Task: estimate the DFT-PBEsol result for Ca4NiCo3 in Pmm2.
Answer: volume 21.2 A^3/atom

Task: estimate the DFT-PBEsol result for Ba3SrCa4Sn4 in Pm.
Answer: volume 36.0 A^3/atom

Q: What does HSE12s give for Ni2GaSnAl in P2/c (2/2 superlattice)?
A: The volume is 14.8 A^3/atom.

Q: What does DFT-PBEsol give for fergusonite LuNbO4?
A: The volume is 11.7 A^3/atom.

Q: What does DFT-r2SCAN give for TaTiSi in P4/mbm (1/1 superlattice)?
A: The volume is 15.7 A^3/atom.

Task: estimate the DFT-r2SCAN result for LaYIr2AlGa2 in Cm (1/1 superlattice).
Answer: volume 19.9 A^3/atom

Q: What does DFT-PBEsol give for Al2PBi in R-3m?
A: The volume is 20.5 A^3/atom.

Q: What does vdW-DF-C09 give for Cu3In in I4/mmm (remark: doubtful: it relaxed to a cell whose proportions differ from the given one's by over 8%)?
A: The volume is 13.8 A^3/atom.